Calculated properties

Formula, Symmetry, Method, Result
C8H10Cl2MnN4O2, C2/c, r2SCAN+rVV10, elastic stiffness C44 4.1 GPa; elastic stiffness C55 9.7 GPa; elastic stiffness C66 5.8 GPa; elastic stiffness C15 -1.6 GPa; elastic stiffness C25 -2.6 GPa; elastic stiffness C35 0.1 GPa
NiRu2Ir6, No. 12, r2SCAN, Ni-3d N(EF) per eV per Ni atom 1.18; Ru-4d N(EF) per eV per Ru atom 0.91; Ir-5d N(EF) per eV per Ir atom 0.74